{"compound": "aqueous equilibrium [Ga(C₃H₂O₄)₂(H₂O)₂]⁻ + C₃H₂O₄²⁻ ⇌ [Ga(C₃H₂O₄)₃]³⁻ + 2 H₂O", "system": "ligand, in any protonation state: malonate", "method": "ωB97M-V/SMD//B3LYP-D4 with no outer waters", "remark": "this method missed its lab check; the method's mean absolute error on like measurements is 9.3 log units", "log10 of the binding constant at 25 °C": 12.5, "standard Gibbs energy of reaction at 25 °C [kJ/mol]": -71.4}
{"compound": "the aqueous equilibrium [Fe(C3H2O4)2(H2O)2]⁻ + C3H2O4²⁻ ⇌ [Fe(C3H2O4)3]³⁻ + 2 H2O", "system": "ligand, in any protonation state: malonate", "method": "PBE0-D3(BJ)/SMD//B3LYP-D4 with 12 explicit outer waters", "remark": "the same calculation in ωB97M-V/SMD missed its lab check; the method's mean absolute error on like measurements is 3.3 log units", "log10 of the binding constant at 25 °C": 1.0}
{"compound": "[Mo(H₂O)₆]³⁺ + H₃SiO₄⁻ ⇌ [Mo(H₃SiO₄)(H₂O)₅]²⁺ + H₂O in water", "system": "ligand, in any protonation state: silicate", "method": "PBE0-D3(BJ)/SMD//B3LYP-D4 with no outer waters", "remark": "the same calculation in ωB97M-V/SMD missed its lab check; the method's mean absolute error on like measurements is 10.0 log units", "log10 of the binding constant at 25 °C": 19.8}
{"compound": "the aqueous equilibrium [Mg(H2O)6]²⁺ + Br⁻ ⇌ [MgBr(H2O)5]⁺ + H2O", "method": "ωB97M-V/C-PCM//B3LYP-D4 with no outer waters", "remark": "the same calculation in ωB97M-V/SMD missed its lab check", "log10 of the binding constant at 25 °C": 1.7}
{"compound": "[Rh(NH₃)₅(H₂O)]³⁺ + NH₃ ⇌ [Rh(NH₃)₆]³⁺ + H₂O in water", "method": "PBE0-D3(BJ)/SMD//B3LYP-D4 with no outer waters", "remark": "the same calculation in ωB97M-V/SMD missed its lab check; the method's mean absolute error on like measurements is 10.0 log units", "log10 of the binding constant at 25 °C": 10.5}
{"compound": "reaction [Ce(H₂O)₈]³⁺ + C₂O₄²⁻ ⇌ [Ce(C₂O₄)(H₂O)₇]⁺ + H₂O in aqueous solution", "system": "ligand, in any protonation state: oxalate", "method": "ωB97M-V/SMD//B3LYP-D4 with no outer waters", "remark": "this method missed its lab check; the method's mean absolute error on like measurements is 9.3 log units", "log10 of the binding constant at 25 °C": 14.2, "standard Gibbs energy of reaction at 25 °C [kJ/mol]": -81.1}
{"compound": "[Ir(H₂O)₆]³⁺ + C₃H₃N₂⁻ ⇌ [Ir(C₃H₄N₂)(OH)(H₂O)₄]²⁺ + H₂O in water", "system": "ligand, in any protonation state: imidazole", "method": "ωB97M-V/SMD//B3LYP-D4 with 12 explicit outer waters", "remark": "this method missed its lab check; the method's mean absolute error on like measurements is 2.5 log units", "log10 of the binding constant at 25 °C": 24.7, "standard Gibbs energy of reaction at 25 °C [kJ/mol]": -141.3}
{"compound": "displacement of 4 H₂O from [Co(H₂O)₆]²⁺(aq) by C₆H₁₈N₄(aq) to form [Co(C₆H₁₈N₄)(H₂O)₂]²⁺(aq)", "system": "ligand, in any protonation state: triethylenetetramine", "method": "LC-ωPBE-D3(BJ)/SMD//B3LYP-D4 with no outer waters", "remark": "the same calculation in ωB97M-V/SMD missed its lab check; the method's mean absolute error on like measurements is 10.4 log units", "log10 of the binding constant at 25 °C": 30.1}
{"compound": "aqueous equilibrium [ScCl(H2O)5]²⁺ + Cl⁻ ⇌ [ScCl2(H2O)5]⁺", "method": "ωB97M-V/SMD//B3LYP-D4 with 12 explicit outer waters", "remark": "this method missed its lab check; the method's mean absolute error on like measurements is 2.5 log units", "log10 of the binding constant at 25 °C": -0.4, "standard Gibbs energy of reaction at 25 °C [kJ/mol]": 2.3}
{"compound": "[Co(H₂O)₆]²⁺ + C₆H₁₂NO₄⁻ = [Co(C₆H₁₂NO₄)(H₂O)₂]⁺ + 4 H₂O (aqueous)", "system": "ligand, in any protonation state: bicinate", "method": "ωB97M-V/SMD//B3LYP-D4 with 12 explicit outer waters", "remark": "this method missed its lab check; the method's mean absolute error on like measurements is 2.5 log units", "log10 of the binding constant at 25 °C": 10.9, "standard Gibbs energy of reaction at 25 °C [kJ/mol]": -62.1}
{"compound": "formation of the neutral complex [Ce(C₃H₂O₄)₂(H₂O)₄] from [Ce(C₃H₃O₄)(OH)(H₂O)₆]²⁺ and C₃H₂O₄²⁻ with release of 3 H₂O in aqueous solution", "system": "ligand, in any protonation state: malonate", "method": "PBE0-D3(BJ)/SMD//B3LYP-D4 with 12 explicit outer waters", "remark": "the same calculation in ωB97M-V/SMD missed its lab check; the method's mean absolute error on like measurements is 3.3 log units", "log10 of the binding constant at 25 °C": 12.5}
{"compound": "reaction [Au(C₂O₄)(H₂O)₂]⁺ + C₂O₄²⁻ ⇌ [Au(C₂O₄)₂]⁻ + 2 H₂O in aqueous solution", "system": "ligand, in any protonation state: oxalate", "method": "PBE0-D3(BJ)/SMD//B3LYP-D4 with no outer waters", "remark": "the same calculation in ωB97M-V/SMD missed its lab check; the method's mean absolute error on like measurements is 10.0 log units", "log10 of the binding constant at 25 °C": 29.4}
{"compound": "binding of C₁₀H₁₂N₂O₈⁴⁻ to [Au(H₂O)₄]³⁺ in water to give [Au(C₁₀H₁₃N₂O₈)(OH)]⁻ and 3 H₂O", "system": "ligand, in any protonation state: ethylenediaminetetraacetate", "method": "PBE0-D3(BJ)/SMD//B3LYP-D4 with 12 explicit outer waters", "remark": "the same calculation in ωB97M-V/SMD missed its lab check; the method's mean absolute error on like measurements is 3.3 log units", "log10 of the binding constant at 25 °C": 41.6}
{"compound": "reaction of [Cu(C₆H₅N₃)(H₂O)₂]⁺ with C₆H₅N₃ in water to give [Cu(C₆H₅N₃)₂(H₂O)]⁺ and H₂O", "system": "ligand, in any protonation state: benzotriazole", "method": "LC-ωPBE-D3(BJ)/SMD//B3LYP-D4 with no outer waters", "remark": "the same calculation in ωB97M-V/SMD missed its lab check; the method's mean absolute error on like measurements is 10.4 log units", "log10 of the binding constant at 25 °C": 3.1}
{"compound": "reaction [Rh(H₂O)₆]³⁺ + SO₄²⁻ ⇌ [Rh(SO₄)(H₂O)₅]⁺ + H₂O in aqueous solution", "system": "ligand, in any protonation state: sulfate", "method": "ωB97M-V/C-PCM//B3LYP-D4 with no outer waters", "remark": "the same calculation in ωB97M-V/SMD missed its lab check", "log10 of the binding constant at 25 °C": 33.5}
{"compound": "stepwise complex formation reaction [InI(H₂O)₅]²⁺ + I⁻ ⇌ [InI₂(H₂O)₄]⁺ + H₂O in aqueous medium", "method": "ωB97M-V/SMD//B3LYP-D4 with 12 explicit outer waters plus a DLPNO-CCSD(T) correction found without them", "remark": "the same calculation in ωB97M-V/SMD missed its lab check; the method's mean absolute error on like measurements is 2.3 log units", "log10 of the binding constant at 25 °C": 0.3}